DFT-PBEsol predicts that CaMgSb (P4/nmm) has a mean surface energy of the equilibrium morphology of 0.43 J/m^2, a fractional area of the dominant set of symmetry-equivalent faces on the Wulff polyhedron of 54 %, a flatness of the Wulff polyhedron of 1, an elongation of the equilibrium crystal shape of 1.01, a sphericity Ψ of the equilibrium particle shape of 0.91 and an energy of formation of a 5 nm nanocrystal of -0.537 eV per atom.

DFT-r2SCAN predicts that rutile RuO$_2$ has a mean surface energy of the equilibrium morphology of 1.411 J/m^2, a fractional area of the dominant set of symmetry-equivalent faces on the Wulff polyhedron of 55 %, a flatness of the Wulff polyhedron of 1, an elongation of the equilibrium crystal shape of 1.19, a sphericity Ψ of the equilibrium particle shape of 0.89 and an energy of formation of a 5 nm nanocrystal of -1.069 eV per atom.

DFT-PBEsol predicts that MnP-type PtGe (Pnma) has a mean surface energy of the equilibrium morphology of 1.178 J/m^2, a fractional area of the dominant set of symmetry-equivalent faces on the Wulff polyhedron of 33 %, a flatness of the Wulff polyhedron of 1.14, an elongation of the equilibrium crystal shape of 1, a sphericity Ψ of the equilibrium particle shape of 0.94 and an energy of formation of a 5 nm nanocrystal of -0.354 eV per atom.

DFT-r2SCAN gives Cu3 Rh1 Sc4 (Im$\bar{3}$m) a mean surface energy of the equilibrium morphology of 1.46 J/m^2, a flatness of the Wulff polyhedron of 1, an elongation of the equilibrium crystal shape of 1, a sphericity Ψ of the equilibrium particle shape of 0.95 and an energy of formation of a 5 nm nanocrystal of -0.265 eV per atom.

DFT-r2SCAN gives Al1 Se2 Y4 (I4/mmm) a mean surface energy of the equilibrium morphology of 0.53 J/m^2, a fractional area of the dominant set of symmetry-equivalent faces on the Wulff polyhedron of 51 %, a flatness of the Wulff polyhedron of 1.901, an elongation of the equilibrium crystal shape of 1 and an energy of formation of a 5 nm nanocrystal of -1.085 eV per atom.

DFT-r2SCAN predicts that La3 Si4 (Immm) has a mean surface energy of the equilibrium morphology of 0.819 J/m^2, a fractional area of the dominant set of symmetry-equivalent faces on the Wulff polyhedron of 48 %, a flatness of the Wulff polyhedron of 1.1, an elongation of the equilibrium crystal shape of 1.26, a sphericity Ψ of the equilibrium particle shape of 0.90 and an energy of formation of a 5 nm nanocrystal of -0.618 eV per atom.

r2SCAN+rVV10 predicts that Sb1 Se1 Y2 (R$\bar{3}$m) has a mean surface energy of the equilibrium morphology of 0.719 J/m^2, a fractional area of the dominant set of symmetry-equivalent faces on the Wulff polyhedron of 96 %, a flatness of the Wulff polyhedron of 1.01, an elongation of the equilibrium crystal shape of 1, a sphericity Ψ of the equilibrium particle shape of 0.81 and an energy of formation of a 5 nm nanocrystal of -1.554 eV per atom.

DFT-r2SCAN gives Si6 Ta3 V7 (Cm) a mean surface energy of the equilibrium morphology of 2.568 J/m^2, a flatness of the Wulff polyhedron of 1.13, an elongation of the equilibrium crystal shape of 1.01, a sphericity Ψ of the equilibrium particle shape of 0.97 and an energy of formation of a 5 nm nanocrystal of -0.340 eV per atom.

DFT-PBEsol predicts that Mn2 S4 Si1 (Pnma) has a mean surface energy of the equilibrium morphology of 0.36 J/m^2, a fractional area of the dominant set of symmetry-equivalent faces on the Wulff polyhedron of 42 %, a flatness of the Wulff polyhedron of 1.92, an elongation of the equilibrium crystal shape of 1.12, a sphericity Ψ of the equilibrium particle shape of 0.83 and an energy of formation of a 5 nm nanocrystal of -0.502 eV per atom.

DFT-r2SCAN predicts that Heusler Rh$_2$MnSn (Fm$\bar{3}$m) has a mean surface energy of the equilibrium morphology of 1.587 J/m^2, a flatness of the Wulff polyhedron of 1, an elongation of the equilibrium crystal shape of 1, a sphericity Ψ of the equilibrium particle shape of 0.92 and an energy of formation of a 5 nm nanocrystal of -0.399 eV per atom.

DFT-r2SCAN gives B4 Mo2 Ta1 V1 (Cm) a mean surface energy of the equilibrium morphology of 3.141 J/m^2, a flatness of the Wulff polyhedron of 1.01, an elongation of the equilibrium crystal shape of 1.07, a sphericity Ψ of the equilibrium particle shape of 0.93 and an energy of formation of a 5 nm nanocrystal of -0.447 eV per atom.

DFT-r2SCAN gives Ba4PtTi3O12 (R-3m) a mean surface energy of the equilibrium morphology of 1.03 J/m^2, a fractional area of the dominant set of symmetry-equivalent faces on the Wulff polyhedron of 40 %, a flatness of the Wulff polyhedron of 1, an elongation of the equilibrium crystal shape of 1.34, a sphericity Ψ of the equilibrium particle shape of 0.93 and an energy of formation of a 5 nm nanocrystal of -2.881 eV per atom.

DFT-r2SCAN predicts that Ag2 Ba1 Pt3 (P6/mmm) (face: (0 0 1)) has a mean surface energy of the equilibrium morphology of 1.18 J/m^2, a fractional area of the dominant set of symmetry-equivalent faces on the Wulff polyhedron of 29 %, a flatness of the Wulff polyhedron of 1, an elongation of the equilibrium crystal shape of 1.07, a sphericity Ψ of the equilibrium particle shape of 0.97 and an energy of formation of a 5 nm nanocrystal of -0.283 eV per atom.

DFT-r2SCAN gives Hf2 Nb1 Tl1 (Cmcm) a mean surface energy of the equilibrium morphology of 1.68 J/m^2, a fractional area of the dominant set of symmetry-equivalent faces on the Wulff polyhedron of 31 %, a flatness of the Wulff polyhedron of 1.09, an elongation of the equilibrium crystal shape of 1.12, a sphericity Ψ of the equilibrium particle shape of 0.94 and an energy of formation of a 5 nm nanocrystal of 0.272 eV per atom.

DFT-r2SCAN predicts that In1 Nb4 Ti1 (Cm) has a mean surface energy of the equilibrium morphology of 1.97 J/m^2, a flatness of the Wulff polyhedron of 1.006, an elongation of the equilibrium crystal shape of 1.04, a sphericity Ψ of the equilibrium particle shape of 0.95 and an energy of formation of a 5 nm nanocrystal of 0.282 eV per atom.

r2SCAN+rVV10 predicts that Au1 In2 Mg4 (I4/mmm) (face: (0 0 1)) has a mean surface energy of the equilibrium morphology of 0.76 J/m^2, a flatness of the Wulff polyhedron of 1.029, an elongation of the equilibrium crystal shape of 1, a sphericity Ψ of the equilibrium particle shape of 0.92, an energy of formation of a 5 nm nanocrystal of -0.106 eV per atom and a relative area of the {001} form in the equilibrium morphology of 2 %.

DFT-r2SCAN predicts that HfFe3 (P3m1) has a mean surface energy of the equilibrium morphology of 2.52 J/m^2, a fractional area of the dominant set of symmetry-equivalent faces on the Wulff polyhedron of 27 %, a flatness of the Wulff polyhedron of 1.02, an elongation of the equilibrium crystal shape of 1, a sphericity Ψ of the equilibrium particle shape of 0.98 and an energy of formation of a 5 nm nanocrystal of 0.096 eV per atom.

DFT-r2SCAN gives N2 P1 Ti4 (Cmcm) a mean surface energy of the equilibrium morphology of 1.75 J/m^2, a fractional area of the dominant set of symmetry-equivalent faces on the Wulff polyhedron of 59 %, a flatness of the Wulff polyhedron of 1.031, an elongation of the equilibrium crystal shape of 1.29, a sphericity Ψ of the equilibrium particle shape of 0.88 and an energy of formation of a 5 nm nanocrystal of -1.422 eV per atom.

DFT-r2SCAN gives Ga1 Ta2 (P4$_2$/mnm) a mean surface energy of the equilibrium morphology of 2.46 J/m^2, a flatness of the Wulff polyhedron of 1, an elongation of the equilibrium crystal shape of 1.03, a sphericity Ψ of the equilibrium particle shape of 0.97 and an energy of formation of a 5 nm nanocrystal of 0.041 eV per atom.

DFT-r2SCAN gives Mg2Zn3 (R-3m) a mean surface energy of the equilibrium morphology of 0.90 J/m^2, a fractional area of the dominant set of symmetry-equivalent faces on the Wulff polyhedron of 21 %, a flatness of the Wulff polyhedron of 1.159, an elongation of the equilibrium crystal shape of 1, a sphericity Ψ of the equilibrium particle shape of 0.96 and an energy of formation of a 5 nm nanocrystal of -0.020 eV per atom.

DFT-r2SCAN predicts that orthorhombic CaTiO$_3$ (Pnma) has a mean surface energy of the equilibrium morphology of 1.18 J/m^2, a fractional area of the dominant set of symmetry-equivalent faces on the Wulff polyhedron of 46 %, a flatness of the Wulff polyhedron of 1.003, an elongation of the equilibrium crystal shape of 1, a sphericity Ψ of the equilibrium particle shape of 0.94 and an energy of formation of a 5 nm nanocrystal of -3.342 eV per atom.

DFT-r2SCAN gives Mo5 Ta7 (P4/mmm) a mean surface energy of the equilibrium morphology of 2.878 J/m^2, a fractional area of the dominant set of symmetry-equivalent faces on the Wulff polyhedron of 49 %, a flatness of the Wulff polyhedron of 1.02, an elongation of the equilibrium crystal shape of 1, a sphericity Ψ of the equilibrium particle shape of 0.94 and an energy of formation of a 5 nm nanocrystal of 0.209 eV per atom.

DFT-r2SCAN gives Ba4 La1 O5 (R$\bar{3}$m) (face: (1 0 10)) a mean surface energy of the equilibrium morphology of 0.42 J/m^2, a flatness of the Wulff polyhedron of 1, an elongation of the equilibrium crystal shape of 1.04 and an energy of formation of a 5 nm nanocrystal of -2.751 eV per atom.

DFT-r2SCAN gives brannerite-type MgV2O6 (C2/m) (face: (1 0 -1)) a mean surface energy of the equilibrium morphology of 0.65 J/m^2, a fractional area of the dominant set of symmetry-equivalent faces on the Wulff polyhedron of 29 %, a flatness of the Wulff polyhedron of 1.378, an elongation of the equilibrium crystal shape of 1.03, a sphericity Ψ of the equilibrium particle shape of 0.88 and an energy of formation of a 5 nm nanocrystal of -2.601 eV per atom.

DFT-r2SCAN predicts that Fe7 Ni5 (P4/mmm) has a mean surface energy of the equilibrium morphology of 2.43 J/m^2, a flatness of the Wulff polyhedron of 1, an elongation of the equilibrium crystal shape of 1.03, a sphericity Ψ of the equilibrium particle shape of 0.93 and an energy of formation of a 5 nm nanocrystal of 0.143 eV per atom.

DFT-r2SCAN gives As1 Ge1 W1 (C2/m) a mean surface energy of the equilibrium morphology of 1.43 J/m^2, a fractional area of the dominant set of symmetry-equivalent faces on the Wulff polyhedron of 29 %, a flatness of the Wulff polyhedron of 1.27, an elongation of the equilibrium crystal shape of 1.15, a sphericity Ψ of the equilibrium particle shape of 0.91 and an energy of formation of a 5 nm nanocrystal of 0.182 eV per atom.

r2SCAN+rVV10 predicts that Ge2 O6 Zr1 (P4$_2$/mnm) has a mean surface energy of the equilibrium morphology of 0.87 J/m^2, a fractional area of the dominant set of symmetry-equivalent faces on the Wulff polyhedron of 91 %, a flatness of the Wulff polyhedron of 1, an elongation of the equilibrium crystal shape of 1.22, a sphericity Ψ of the equilibrium particle shape of 0.87 and an energy of formation of a 5 nm nanocrystal of -2.344 eV per atom.

DFT-r2SCAN predicts that Cu1 Pr3 Si2 (Pnma) has a mean surface energy of the equilibrium morphology of 1.01 J/m^2, a fractional area of the dominant set of symmetry-equivalent faces on the Wulff polyhedron of 33 %, a flatness of the Wulff polyhedron of 1.11, an elongation of the equilibrium crystal shape of 1.18, a sphericity Ψ of the equilibrium particle shape of 0.94 and an energy of formation of a 5 nm nanocrystal of -0.430 eV per atom.

DFT-r2SCAN predicts that InIrO4 (P2/c) has a mean surface energy of the equilibrium morphology of 1.149 J/m^2, a fractional area of the dominant set of symmetry-equivalent faces on the Wulff polyhedron of 31 %, a flatness of the Wulff polyhedron of 1.19, an elongation of the equilibrium crystal shape of 1.26, a sphericity Ψ of the equilibrium particle shape of 0.91 and an energy of formation of a 5 nm nanocrystal of -1.056 eV per atom.

r2SCAN+rVV10 gives gamma-Ag$_5$Cd$_8$ a mean surface energy of the equilibrium morphology of 1.084 J/m^2, a flatness of the Wulff polyhedron of 1, an elongation of the equilibrium crystal shape of 1, a sphericity Ψ of the equilibrium particle shape of 0.98 and an energy of formation of a 5 nm nanocrystal of 0.085 eV per atom.

DFT-r2SCAN gives orthorhombic Ba2SiO4 (Pnma) (face: (1 0 0)) a mean surface energy of the equilibrium morphology of 0.79 J/m^2, a fractional area of the dominant set of symmetry-equivalent faces on the Wulff polyhedron of 24 %, a flatness of the Wulff polyhedron of 1.16, an elongation of the equilibrium crystal shape of 1.024, a sphericity Ψ of the equilibrium particle shape of 0.94 and an energy of formation of a 5 nm nanocrystal of -3.163 eV per atom.

r2SCAN+rVV10 gives Al2 Bi6 Ca5 (Pbam) (face: (0 1 0)) a mean surface energy of the equilibrium morphology of 0.63 J/m^2, a fractional area of the dominant set of symmetry-equivalent faces on the Wulff polyhedron of 36 %, a flatness of the Wulff polyhedron of 1.336, an elongation of the equilibrium crystal shape of 1.13, a sphericity Ψ of the equilibrium particle shape of 0.92 and an energy of formation of a 5 nm nanocrystal of -0.602 eV per atom.